DFT results

When Bi2OSe2 (space group P4/nmm) is calculated with the RPA on parting layers (on PBEsol's orbitals, with r2SCAN+D4's spacing and relaxation), the E_exf (RPA) is 34.5 meV/Å^2.
When Mg2Ti3O8 (space group P63mc) is calculated with DFT (r2SCAN), the volumetric mass density is 3.76 g/cm³, the decomposition energy (negative if stable) is 48 meV/atom and the E_coh per atom is 6.31 eV per atom.
We ran DD-r2SCANH with spin-orbit coupling on tetragonal ordered MgTe0.5S0.5 (space group I-42d, tetragonal) and found that its difference between the lowest direct and fundamental band gaps (E_dir − Eg) in DD-r2SCANH is 0.00 eV.
When C in an interstitial position in cubic MoPd12 (space group Im-3, cubic) is calculated with DFT (r2SCAN), the change in the cell's net magnetic moment due to a single carbon interstitial is 0.00 Bohr magnetons.